Task: estimate the HSE06 result for the (100) face of Na₆PbO₅ (#107) (11.7 Å film).
Answer: calculated electronic band gap 0.83 eV

Task: estimate the PBE result for NaLiCl₂ (#123).
Answer: calculated electronic band gap 5.39 eV

Q: What does PBE give for the (110) surface of bcc Fe (Im-3m) (12.0 Å film)?
A: The calculated electronic band gap is 0.00 eV.
In experiments on bulk Fe (Im-3m), the band gap is 0 eV (a metal, no gap).

Q: What does PBE give for the (010) surface of WMo4C5 (Amm2) (21.7 Å film)?
A: The calculated electronic band gap is 0.00 eV.